formula  theory  log10(J$_{G}$) [A/cm²]
TiN electrode on a dielectric bilayer of 2.8 nm HfO$_{2}$ and 0.4 nm SiO$_{2}$ with 1 scandium, 3 nitrogen and 4 rhenium atoms in the capping, oxygen and contact planes respectively  Tsu-Esaki tunnelling with the PBEsol/HSE06 barrier and PBEsol band mass  -7.48